Computed values

[HSE] β-silicon nitride, P–O complex (P_Si–O_i) (remark: the host may rearrange around P_Si–O_i(-3)): metastable transition level ε(2-/3-) measured from the VBM = 3.75 eV, metastable transition level ε(2-/3-) measured down from the CBM = 2.02 eV
[r²SCAN] baddeleyite (zirconia), Ga–Sr complex (Ga_Zr–Sr_Zr): metastable transition level ε(2-/3-) measured from the VBM = 1.17 eV